First-principles data

Q: What does r2SCAN on r2SCAN+rVV10 geometries give for a surface Zn atom (bonded to 3 O, and to N of the adsorbate; 1.3 Å below the adsorbate-free surface's top heavy atom) beside intact adsorbed trisilylamine on hydroxyl-covered wurtzite-type ZnO(0001) bearing 5.6 bridge-bonded OH groups per square nanometer (at a coverage of 0.92/nm²) (remark: the slab has an unscreened polarization field; at best metastable, as a reacted form is lower; a bond of the surface opens)?
A: The initial-state Bader charge of Zn (no core hole) is 1.25 e and the atoms-in-molecules (AIM) charge on Zn with the core vacancy present and its charge counted is 1.83 e.

Task: estimate the r²SCAN result for Ga-site Zn complexed with the O vacancy in monoclinic gallia (charge -1, on the O site with 3 Ga at 1.84 to 1.94 Å and the Ga site with 6 O at 1.94 to 2.07 Å, atom: Zn with 5 O at 1.98 to 2.15 Å, part of the defect) (remark: the vacancy's electrons may be shared out unevenly).
Answer: ground-state partial charge on zinc from Bader analysis 1.30 e